Calculated properties

According to PBEsol, randomly placed H atoms on N sites in TaN [P-6m2] (11.8 per 100 lattice sites, or 24% of the N sites) (remark: many defects may have changed form on relaxing; not fully relaxed) has a typical distance from H to the nearest H of 2.34 Å, a typical distance from H to the nearest N of 2.63 Å, a typical distance from H to the nearest Ta of 1.99 Å, a typical distance from N to the nearest N of 2.86 Å, a typical distance from N to the nearest Ta of 2.19 Å and a typical distance from Ta to the nearest Ta of 2.85 Å.
According to PBEsol, a random distribution of H on the N sublattice of dimolybdenum nitride [#141] (36% of N sites, equivalent to 12.0 per 100 total lattice sites) (remark: the perfect host distorts too; even the perfect host changes shape in PBEsol, so it may not keep this structure) has a typical distance from H to the nearest H of 2.80 Å, a typical distance from H to the nearest N of 2.89 Å, a typical distance from H to the nearest Mo of 2.00 Å, a typical distance from N to the nearest N of 2.83 Å, a typical distance from N to the nearest Mo of 2.07 Å and a typical distance from Mo to the nearest Mo of 2.75 Å.